r2SCAN+SOC predicts that Te substituting for Sb in Ga4NP2Sb in Pmm2 (1 in 4) has a density of electronic states g(E) within roughly 0.4 eV on either side of the Fermi level of 0.120 states/eV per atom. PET-MAD-S 1.6 (machine-learned potential) gives C2 Se1 Sn1 Zr4 in P6̄m2, no. 187 (remark: without LO-TO splitting) a highest phonon wavenumber at q = 0 (without LO–TO splitting) of 538 1/cm. r2SCAN+D3(BJ)-ATM predicts that a V_F× center (11-fold site) in Ca1 F2 in P6̄2m, no. 189 (supercell of 54 atoms) has a total spin moment per cell of 1 μ_B and a maximum local spin moment of 0.031 μ_B. LDA predicts that Al4 C1 N3 V8 in P3̄m1, no. 164 (remark: doubtful: it includes the strain energy of another functional's geometry) has a formation energy per atom of -0.89 eV atom⁻¹. PET-OMAD-S (machine-learned potential) predicts that the (100) surface of Ag5Se2S in Imm2 (4.4 Å film) (remark: doubtful: the cells may differ in a second way, such as a distortion that only some of them made, so their differences needn't come from the stated change) has a specific surface energy of 0.17 J m-2. vdW-DF-cx gives a Pb_Ti center in geikielite (MgTiO₃) in R3̄, no. 148 (sublattice concentration 1/8) a calculated largest spacing between adjacent energy levels near the Fermi level of 3.026 eV and a calculated E_gap (HOMO-LUMO) of 3.026 eV. Measurements on undoped MgTiO3 (geikielite, R-3) find a band gap of 3.7 eV. HSE06 gives the (0001) surface of Cr2Mn in P-3m1 (12.2 Å film) (remark: doubtful) a work function φ of 4.11 eV. HISS predicts that an Ag_Pd center (site 3 of 3) in P2 Pd8 Sb1 in C2/m, no. 12 (12.5% Ag substitution) has a density of electronic states g(E) within roughly 0.4 eV on either side of the Fermi level of 0.261 states/eV per atom.